DFT results

TiNi4S4 (I-42m) by LDA -> volume 14.8 Å³/atom
trigonal Hf₄Si₂CO (P3̄m1) by optB86b-vdW -> volume 15.0 Å³/atom